| formula | space group | functional | energy of mixing from GaN and AlN in the F-43m structure [meV/atom] |
|---|---|---|---|
| CuAu-ordered Al0.5Ga0.5N | - | RPA@r2SCAN | 3.978 |
| AlGa3N4 | P-43m | LDA | 1.655 |